Simulation summary

| Crystal | Space group | measured | Method | Result |
|---|---|---|---|---|
| sodium lanthanum disulfide (NaLaS2) | P21/c | - | r2SCAN meta-GGA | density 3.95 g/cm³; cohesive energy 4.76 eV/atom |
| Li2ThO3 | Cmmm | - | r2SCAN meta-GGA | density 5.98 g/cm³; energy above competing phases 125 meV/atom; cohesive energy 5.88 eV/atom |
| FrRaF3 | R-3c | - | r²SCAN+rVV10 | density 6.40 g/cm³ |
| CsRbSe | P4/nmm | - | GGA-PBE | density 3.44 g/cm³; energy above competing phases 3 meV/atom; cohesive energy 2.44 eV/atom |
| Cs4Ni3AlO8 | P-4 | - | r2SCAN meta-GGA | density 5.14 g/cm³; energy above competing phases 104 meV/atom; cohesive energy 4.27 eV/atom |
| perovskite MnVO3 | Pnma | - | r2SCAN meta-GGA | density 5.21 g/cm³; energy above competing phases 45 meV/atom; cohesive energy 5.64 eV/atom; states at Fermi level 0.26 per eV per atom |
| Li2BaSi | Pmmn | density 2.95 g/cm³ (experimental) | GGA-PBE | density 3.02 g/cm³; energy above competing phases -17 meV/atom; cohesive energy 2.70 eV/atom; states at Fermi level 0.116 per eV per atom |
| AgRe2O8 | P-1 | - | r2SCAN meta-GGA | density 5.21 g/cm³; cohesive energy 5.11 eV/atom |